Compound & Symmetry & System & Theory & Remark & Se 3d binding-energy shift from the defect-free crystal in the initial-state approximation (average of 3 atoms 2.5 Å from the defect center) [eV] & Zn 2p binding-energy shift from the defect-free crystal in the initial-state approximation (average of 3 atoms 2.9 Å from the defect center) [eV] & Se 3d binding-energy shift from the defect-free crystal in the initial-state approximation (average of 3 atoms 3.5 Å from the defect center) [eV] & Se 3d initial-state CLS (binding-energy scale, perfect-crystal reference) of one atom at a distance of 3.6 Å from the defect centre [eV] & Zn 2p binding-energy shift from the defect-free crystal in the initial-state approximation (average of 6 atoms 4.3 Å from the defect center) [eV] \\
\hline
zinc blende ZnSe & F$\bar{4}$3m & H$_{i}$–Al$_{Zn}$ pair, in the q = 0 charge state & r2SCAN & such values missed their lab check, which had only other elements & 0.05 & -0.12 & -0.05 & -0.02 & 0.06 \\